Simulation summary

Within DFT-HSE06, La1 O2 Sc1 Se2 in Aea2 (remark: doubtful: the cell and its end members may not have kept one structure) is found to have an enthalpy of mixing ΔH_mix from the Cmce end members ScSeO and LaSeO of 50.52 meV atom⁻¹.
Within DFT-r2SCAN, LaSc3Se4O4 in C2 (remark: doubtful: the cell and its end members may not have kept one structure) is found to have an enthalpy of mixing ΔH_mix from the Cmce end members ScSeO and LaSeO of 29.42 meV atom⁻¹.